compound  case  functional  remark  C_Q (e²qQ/h) of ¹¹⁵In [MHz]
a-InGaZnO (In:Ga:Zn = 3:1:1)  In atom (bonded to 5 O at 2.09 to 2.24 Å), defect-free, quenched sample 2  r2SCAN with semicore states  such values missed their lab check, which had only other elements; a learned potential made the glass  292